Calculations on Cu2SiF6 in Pa-3 with r²SCAN+U yield a theoretical Eg (direct) of 2.36 eV. With DFT (r2SCAN), we obtain for the Al5Cr2V5O18(01-12) surface in P-3 (remark: perhaps lowered by a distortion) a specific surface energy of 1.84 J m⁻². With DFT (r2SCAN), we obtain for Co3Ge2As in Pnma a theoretical electronic band gap of 0.00 eV. With DFT (r2SCAN), we obtain for GdSn2NbV8O28 in P-1 a shear modulus of 28 GPa and a Young's modulus E of 55 GPa. With r²SCAN+rVV10, we obtain for pentlandite Co9S8 a ΔHf of -0.45 eV atom⁻¹. As measured, it has a formation enthalpy of -820 kJ/mol. With DFT (r2SCAN), we obtain for Y3Hf2Ge3 in P63/mcm a density ρ of 7.85 g/cm3, an energy above the convex hull of competing phases of 86 meV atom⁻¹, a crystal binding energy relative to isolated atoms of 5.38 eV atom⁻¹ and a DOS at EF of 0.73 per eV per atom. With DFT (r2SCAN), we obtain for Hf4GaC2 in Cmcm an average volume per atom of 15.7 Å3/atom. Calculations on the HfN(10-10) surface in P6_3/mmc with DFT (r2SCAN) yield a specific surface energy of 2.15 J m⁻². Calculations on CaSi2O5 in Pnma with r²SCAN+rVV10 yield a shear modulus of 39 GPa and a Young's modulus E of 98 GPa. Calculations on AuTaO3 in C2/m with hybrid DFT (HSE06) yield a theoretical Eg (direct) of 2.63 eV. Calculations on CrSiTeO8 in P2_1/c with hybrid DFT (HSE06) yield a theoretical electronic band gap of 3.62 eV. Calculations on NaCo2O4 in R-3m with DFT (r2SCAN) yield a theoretical electronic band gap of 0.00 eV. With DFT (r2SCAN), we obtain for the Mg6Pd5HfBr36(001) surface in C2 a specific surface energy of 0.03 J m⁻². Calculations on Re3Ir in P6_3/mmc with DFT (r2SCAN) yield a K0 of 386 GPa. Calculations on the HfAuIn(100) surface in F-43m with DFT (r2SCAN) yield a specific surface energy of 1.82 J m⁻². With DFT (r2SCAN), we obtain for the (100) surface of Cs2BeTi3O8 in P21 an ionization energy of 4.67 eV. With PBE0, we obtain for Li15MnO7N in Pm a theoretical electronic band gap of 5.18 eV. Calculations on Th4Al3 in I-43d with r²SCAN+rVV10 yield a density ρ of 8.56 g/cm3, an energy above the convex hull of competing phases of 195 meV atom⁻¹, a crystal binding energy relative to isolated atoms of 5.35 eV atom⁻¹ and a DOS at EF of 1.05 per eV per atom. Calculations on AgBiNiTeO6 in Pc with r²SCANh yield a ΔHf of -1.05 eV atom⁻¹. With DFT (r2SCAN), we obtain for Sc8In23MoS48 in R3 an average volume per atom of 21.9 Å3/atom. With DD-RSH-CAM with spin-orbit coupling, we obtain for Mg4Se3S in Pm-3m a theoretical smallest vertical gap relative to the band gap Eg, both from DD-RSH-CAM of 0.00 eV. Calculations on the (10-10) surface of WCo5 in P63/mmc with DFT (r2SCAN) yield a WF of 4.82 eV. With DFT (r2SCAN), we obtain for Pr5In2As4 in I4/mmm a density ρ of 6.59 g/cm3, an energy above the convex hull of competing phases of 31 meV atom⁻¹ and a DOS at EF of 0.21 per eV per atom. Calculations on alpha-SnS in Pnma with DFT (r2SCAN) yield a density ρ of 4.90 g/cm3, an energy above the convex hull of competing phases of -79 meV atom⁻¹ and a crystal binding energy relative to isolated atoms of 3.60 eV atom⁻¹. Experimentally, it has a density of 5.197 g/cm³ (herzenbergite, calculated from X-ray cell) and a cohesive energy of 682 kJ/mol (heats of formation).